| Compound | Symmetry | Case | Functional | Remark | Result |
|---|---|---|---|---|---|
| C-type La2O3 | - | Pt at an interstitial site (Pt_{i}) | DD-RSH-CAM | a lower state may be missing; the guest may have taken a host atom's site; a further charge may be stable; this method missed its lab check | lowest stable charge state q -2 e |
| p(2×1)-O/Mo(110) (0.5 ML, threefold hollow) | - | C atom (in C4H9S; bonded to 2 H and 2 C; one of 2 alike) of reacted BuSH (split into C4H9S (on Mo) and H (on Mo)), θ = 0.89 nm⁻² | PBEsol ΔSCF on r2SCAN+rVV10 geometries | not checked against measurements; other products may be lower; the hole is probably overscreened in this small cell | core-level C 1s binding-energy shift (relative to C bonded to 2 H and 2 C in gaseous BuSH, the lower in binding energy of 2 such, after adding the adsorbate-free surface's work function) -0.86 eV |
| gaseous IrCl3 | - | name: iridium trichloride | G0W0@ωB97X-D3(BJ)//ωB97X-D3(BJ) | not checked against measurements | binding energy of occupied level 19, counted from the highest, with levels of like energy grouped 15.9 eV; binding energy of occupied level 20, counted from the highest, with levels of like energy grouped 25.4 eV; binding energy of occupied level 21, counted from the highest, with levels of like energy grouped 25.9 eV |
| the reaction cyclo[CCCH2CH2CH(O)CCHCH]* → CHCHCCH(O)CH2CH2CC* on Ir(100) | - | - | harmonic transition-state theory on optB88-vdW//rev-vdW-DF2 | the same calculation in rev-vdW-DF2 missed its lab check on barriers | 200 °C forward rate constant, log10(k/s⁻¹) 5.7; 300 °C forward rate constant, log10(k/s⁻¹) 7.0; 400 °C forward rate constant, log10(k/s⁻¹) 7.9; log10 of the reverse rate constant in s⁻¹ at 300 °C -1.3 |
| a-In-Zn-O (cation ratio In:Zn = 1:3) | - | Zn atom (bonded to 4 O; 2.77 Å from the defect) at interstitial H (charge +1; as a hydroxyl; nearest metals Zn at 2.3 Å, Zn at 2.5 Å, Zn at 2.5 Å, Zn at 2.5 Å and In at 2.6 Å) | r2SCAN meta-GGA | such values missed their lab check; a learned potential made the glass | ⁶⁷Zn C_Q 5.2 MHz; η (EFG) 0.40 |
| c-Si | - | substitutional Zn neighboring Cr at an interstitial site (Zn_{Si}–Cr_{i}), charge 0, spin 2, about Cs symmetry, nucleus: Si with 3 Si at 2.34 to 2.38 Å, 1 Zn at 2.43 Å and 1 Cr at 2.70 Å, 2.7 Å from the atom with the most spin | PBEsol on HSE06 geometries | - | atomic spin population (Voronoi partitioning) 0.072 electrons |
| CH3CH2CH2CH2(a) → CH3CH2CH2CH(a) + H(a) on the Al-terminated (10-11) face of Ni2Al3 | - | - | r2SCAN+rVV10//rev-vdW-DF2 | the same calculation in rev-vdW-DF2 missed its lab check | Ea from the adsorbed reactant 1.47 eV |
| gaseous Bi(OMe)3 | - | name: trimethoxobismuth | binary-encounter-Bethe (BEB) theory on G0W0 levels//ωB97X-D3(BJ) | this method missed its lab check | peak total electron-impact ionisation cross-section 19.3 Å² |
| amorphous HfO2 with a surface fluorine density of 6.7 nm⁻² | - | Cl atom (bonded to Hf of the surface) of reacted HCl (split into Cl (on Hf) and H (on O)), θ = 0.84 nm⁻² | r2SCAN on r2SCAN+rVV10 geometries | one small patch, and a learned potential made the glass; the surface is metastable, as it has a lower form; other products may be lower | Cl Bader charge (ground state) -0.70 e; Bader charge on Cl in the core-hole state, including the charge of the hole 0.07 e; number of electrons gained by the adsorbate on core-hole formation from Bader analysis, which overestimates the charge transfer 0.23 |
| reaction in water in which H2O2, acting with the F⁻ anion, oxidizes the Ge–Si bond of GeH(OH)2-SiH3 (a molecular model of SiGe) | - | 3 extra waters included explicitly, relative to the preassociated etchant at 1 M, multistep oxidation path | ωB97M-V/C-PCM//B3LYP-D4 | this method missed its lab check | Gibbs free energy of association of the separated reactants into the reactant complex at 25 °C 9.4 kJ/mol; G(TS1) − G(separated reactants) for Si–F formation at 25 °C 57.0 kJ/mol; ΔG(IM1) vs. separated reactants (bond intact, 25 °C) -1.8 kJ/mol; Gibbs free energy of the second intermediate (bond cleaved, nothing in its place) relative to the separated reactants at 25 °C 7.0 kJ/mol; relative free energy of intermediate 3 with respect to the isolated reactants (bond broken and not replaced, at 25 °C) -18.0 kJ/mol; Gibbs energy of the fourth intermediate relative to the separated reactants (with the bond broken and nothing in its place, 25 °C) 17.6 kJ/mol |
| NiCp(NO) adsorbed on Al/Ni-terminated NiAl(110) precovered with 10.7 H per nm² | - | 0.94 nm² cell | rev-vdW-DF2 | this method missed its lab check on clean surfaces; the layer rearranges into a higher form than its reference, and a lower one may exist | adsorbate binding energy (negative = attractive) -1.87 eV; ΔΔE_ads vs. clean surface (positive = weaker binding) 0.23 eV |
| P-4m2 GaAlAs2 with 6.8×10²⁰ Si atoms/cm³ occupying 6.25% of the Ga positions | - | non-SOC calculation, ordered alloy host at its undoped r2SCAN lattice constants, periodic neutral impurity array | TASK on r2SCAN geometries | not checked against measurements; the sampled k-points may miss some valleys | penetration of the Fermi level into the conduction band 0.451 eV |
| otherwise H-covered GaN(0001), strained by −3.0% in its plane | - | reaction NH3(g) + CH3* → NH2* + CH4(g) (exchange with a surface group; the molecule's H atom bonds to the surface group's C atom, and the rest of the molecule stays on the surface) at a surface Ga atom, H on three top atoms in four, a neighbouring Ga bears H, 0.99 nm² cell | RPBE//r2SCAN+rVV10 | not checked against measurements | adsorption energy prior to reaction, negative for binding -1.12 eV; ΔE_rxn from the separated reactants to the separated products -0.73 eV; ΔE_rxn from the separated reactants to the adsorbed products, prior to desorption 0.01 eV |
| CH3CHOH on Cl-precovered Ru(0001) (5.9 Cl/nm²) | - | A = 1.02 nm² | r2SCAN+rVV10//rev-vdW-DF2 | the same calculation in rev-vdW-DF2 missed its lab check on clean surfaces | ΔEf (vs. CH4(g), H2O(g), H2(g)) 1.51 eV; ΔΔE_ads vs. clean surface (positive = weaker binding) 0.27 eV |
| amorphous Ga-Zn oxide (Ga:Zn = 1:2) | - | Ga atom (bonded to 4 O; 3.41 Å from the defect) at an O vacancy (charge 0; the missing O was bonded to 1 Ga and 2 Zn; nearest metals Zn at 1.3 Å, Ga at 1.6 Å, Zn at 2.2 Å, Zn at 3.4 Å and Ga at 3.4 Å) | r2SCAN meta-GGA | such values missed their lab check; a learned potential made the glass | nuclear quadrupole coupling constant C_Q of ⁷¹Ga -10.6 MHz; η (EFG) 0.82 |
| AgCl(s) | Fm-3m | etch reaction AgCl(s) + H(Me2amd)(g) → Ag(Me2amd)(g) + HCl(g) (Me2amd = N,N'-dimethylacetamidinate) | HSE06-D3(BJ)//r2SCAN+rVV10 | only r2SCAN+rVV10 has a lab check's verdict | energy change of the overall reaction per etched atom 3.58 eV |
| monoclinic ZrO2 | - | C on the O site neighboring Sr on the Zr site (C_{O}–Sr_{Zr}), charge +2, at a 3-fold site of O, C1 symmetry, local vibrational mode: the highest of 3 | HSE06 at r2SCAN's lattice | its lab check passed, but had no case like this; the structure may be metastable in r2SCAN | vibrational frequency in the harmonic approximation 1360 cm⁻¹ |
| bixbyite In2O3 | Ia-3 | N on O's site next to Zn on In's site, charge +3, spin 1/2, on the In site with 6 O at a mean 2.19 Å, about C1 symmetry, nucleus: N with 2 O at 1.33 Å and 1 Zn at 1.93 Å, part of the defect and with the most spin | r2SCAN on HSE06 geometries | - | ¹⁴N NQCC 4.81 MHz; atomic spin population (Voronoi partitioning) 0.572 electrons |
| homogeneous gas-phase protolytic reaction between HfH3(CH3O) and H2 producing HfH4 and CH3OH | - | - | r2SCAN-D4//ωB97X-D3(BJ) | the same calculation in ωB97M-V missed its lab check on transition metals' reaction enthalpies | molar reaction enthalpy ΔrH at T = 298 K 225.2 kJ/mol |
| substitutional nitrogen (N_O) near the interface in an amorphous HfO2-on-InGaZn4O7 stack, both layers amorphous | - | site with 1 Hf, 1 In and 2 Zn neighbors in amorphous InGaZn4O7, 0.8 Å away from interface 2 | HISS | one site in one model; includes a wider rearrangement of the stack; the same calculation in HSE06 missed its lab check | U_eff = E(q+1) + E(q−1) − 2E(q) at q = 0 -0.71 eV |
| AlOs | Pm-3m, #221 | vacancy-mediated migration of Mo, replacing aluminum, with an aluminum-site vacancy as its partner | r2SCAN meta-GGA | - | q_Bader(Mo) at the transition state 0.93 e; local magnetic moment on Mo in the transition state 0 μ_B; defect relaxation volume in the saddle-point configuration 4.3 Å^3; d_min(Mo-Os) at the TS 2.38 Å |
| otherwise H-passivated C(110) diamond surface | - | reaction SiH2(g) → SiH2* (addition to dangling bonds; the Si atom bridges the two sites) at two bonded surface atoms (bare C and bare C), surface supercell of 1.07 nm² | r2SCAN+rVV10 | not checked against measurements; a structure isn't fully relaxed | reaction energy from separated reactants to product -3.27 eV |
| bare β-Ga2O3(010) | - | C atom (bonded to 2 H, O and C) of intact adsorbed EtOH, coverage 0.73 per nm² | r2SCAN ΔSCF on r2SCAN+rVV10 geometries | not checked against measurements; the surface is metastable, as it has a lower form | C 1s core-electron binding-energy shift referenced to the C with 2 H, O and C neighbours in gas-phase EtOH 0.29 eV; initial-state part of the C 1s shift (relative to C bonded to 2 H, O and C in gaseous EtOH) 1.55 eV; final-state (screening) part of the C 1s shift (relative to C bonded to 2 H, O and C in gaseous EtOH) -1.26 eV |
| hydroxylated α-Al2O3(0001) with 15.3 bridging OH per nm² | - | reaction O-H* + TiI4 → O-TiI3* + HI (first ligand exchange), simulation cell of area 1.37 nm² | transition-state theory on RPBE//r2SCAN+rVV10 | r2SCAN+rVV10 missed its lab check on barriers; a higher saddle may lie on the way; this method's largest rise lies between other states | log10 of the pseudo-first-order rate constant (s⁻¹) for reaction of a free site with the gas at 1 Torr and 300 °C -10.5; log10 of the pseudo-first-order rate constant (s⁻¹) for reaction of a free site with the gas at 1 Torr and 400 °C -8.9 |